Computed values

We ran PBEsol+D3 on Cd2SSe [P4/mmm] (+0.8% uniaxial strain along [001]) and found that its volume is 20.9 Å³ per atom.

When ordered Sr0.5Ca0.5RuO3 [P4/mmm, no. 123] (at p = 8 GPa) is calculated with PBEsol, the volume is 11.3 Å³ per atom.

We ran PBE on Ga4PAsSb2 [P1] (+2.25% uniaxial strain along [100]) and found that its lattice constant a is 7.406 Å, its lattice constant b is 8.380 Å, its lattice constant c is 8.387 Å, its density is 4.961 g/cm³, its mean distance to the nearest neighbour is 2.506 Å and its shortest distance from Ga to its first shell of neighbours is 2.415 Å.

We ran PBE on Ga2SiO5 [Pnnm, no. 58] (under biaxial strain of -0.5% in the (010) plane) and found that its lattice constant a is 8.063 Å, its lattice constant b is 8.271 Å, its lattice constant c is 5.793 Å, its density is 4.255 g/cm³, its mean distance to the nearest neighbour is 1.747 Å and its shortest distance from O to its first shell of neighbours is 1.645 Å.

We ran RPBE on Ba2SrHf3O9 [P4/mmm] and found that its electron effective mass is 0.48 electron masses.

We ran LDA on cubic BAs (+3.38% shear deformation between [110] and [001]) and found that its electron effective mass is 0.30 electron masses.

We ran AM05 on Sr2InVO6 [P4/mmm, no. 123] (remark: doubtful: it includes the strain energy of another functional's geometry) and found that its formation energy is -2.40 eV per atom.

We ran PBEsol on HfNbN2 [P4/mmm] and found that its density is 11.39 g/cm³, its mean distance to the nearest neighbour is 2.217 Å, its lattice constant a is 3.135 Å, its lattice constant c is 4.440 Å and its mean distance from the Nb site to its 6 nearest neighbours is 2.218 Å.